Computed values

Formula	Symmetry	observed	Method	ΔEf [eV atom⁻¹]
LiCu2Au8	C2/m	-	r2SCAN+rVV10	-0.13
GaCu4Ho2Si3	No. 99	-	DFT (r2SCAN)	-0.59
Ag3AsSe4	No. 31	-	r2SCAN+rVV10	-0.08
In2AgAsS2	No. 119	-	r2SCAN+rVV10	-0.46
Ga2Fe5Mn5	No. 12	-	DFT (r2SCAN)	-0.01
Mo4O11	No. 7	Mo4O11 (mP60, P21/c): formation enthalpy -2834 kJ/mol (single crystal, 298.15 K, derived from peritectic phase equilibrium)	r2SCAN+U	-1.93
α-GaAsO4	P3121	formation enthalpy -240.6 kcal/mol (298 K)	hybrid DFT (HSE06)	-1.58
ZnKSb	No. 194	-	DFT (r2SCAN)	-0.52
VSbO4	I41/amd	-	r2SCAN+rVV10	-2.02
AlSiSe3	No. 162	-	r2SCAN+D4	-0.72
Al2Tm5O2	No. 74	-	DFT (r2SCAN)	-1.60
Na2Y2B2TeO10	P21/c	-	r2SCAN+rVV10	-2.69